{"formula": "TiTa2Nb2", "sg": "C2/m", "xc": "Eliashberg theory (on r²SCAN's linear response, with PBEsol's spin-orbit correction)", "electronic heat capacity coefficient calculated with r2SCAN, after any correction for spin-orbit interaction [mJ/(mol K²)]": 51.74, "anisotropic Eliashberg Tc (r2SCAN, with any spin-orbit correction) [K]": 19.2, "electron-phonon mass enhancement parameter λ": 1.60, "superconducting transition temperature from isotropic Eliashberg theory [K]": 18.6, "relative width of the superconducting gap distribution on the Fermi surface in r2SCAN, with any spin-orbit coupling correction [%]": 19, "London magnetic penetration depth of the defect-free crystal (r2SCAN plus any SOC correction) [nm]": 59}